{"compound": "isolated Ru adatom on Co(0001) with 0.25 ML of Ru substituted into the surface layer", "method": "RPBE", "remark": "the added element's arrangement is assumed", "nearest-neighbour distance to Co at the saddle point for the most facile hop [Å]": 2.28, "Δz from the clean surface's topmost atom, at the saddle point of the hop with the lowest activation energy [Å]": 1.80, "Bader charge at the transition state for the most favourable hop [e]": -0.04, "abs(μ_spin) on the adatom (Hirshfeld, easiest-hop saddle) [Bohr magnetons]": 1.73}